AuCsPo (No. 51) / r2SCAN+rVV10 / theoretical Eg^dir (with SOC): 1.02 eV
C7H19CoN12 (No. 2) / r2SCAN+rVV10 / number of 1s electrons per hydrogen atom in filled states: 0.6 / VBM-referenced center of mass of the occupied H 1s partial DOS: -5.76 eV